First-principles data

Calculations on one impact of a neutral 6.8 eV Xe atom on bare Pt(111) slab (θ_i = 45° from the normal, impact parameters b_1 = 1.69 Å and b_2 = 0.41 Å (both top-layer Pt), T_s = 0 K) with r²SCAN molecular dynamics (remark: one trajectory, not a mean) yield a maximum penetration depth of Xe below the topmost surface atom (negative if above it) of -2.01 angstrom, a r_min(projectile–Pt) over the trajectory of 2.21 angstrom and a maximum Pt recoil energy in the slab of 1.05 eV.